Computed values

BaPtSi3 in I4mm, #107, neutral missing Pt atom, periodic cell with 25 atoms
functional: DFT-PBEsol
mean density of states in a window of roughly ±0.4 eV centred on E_F: 0.333 states/eV per atom

Cu2Ni4Pd in Cm, #8
functional: DFT-r2SCAN
remark: doubtful: two programs disagree under PBEsol
mean density of states in a window of roughly ±0.4 eV centred on E_F: 0.995 states/eV per atom

Sr2Ni5PdSn in Cm, #8
functional: DFT-r2SCAN
mean density of states in a window of roughly ±0.4 eV centred on E_F: 0.981 states/eV per atom
arithmetic mean of the Voigt and Reuss shear moduli: 26.52 GPa
VRH Young's modulus: 72.23 GPa
excess enthalpy over a mechanical mixture of C2/m Sr2Pd6Sn and C2/m Sr2Ni6Sn: 9.735 meV atom⁻¹
VRH Poisson's ratio: 0.362
speed of sound (longitudinal, polycrystalline): 4.091 km s⁻¹

Mg4Pt2PdAu in R-3m, #166
functional: r2SCAN-L
mean density of states in a window of roughly ±0.4 eV centred on E_F: 0.328 states/eV per atom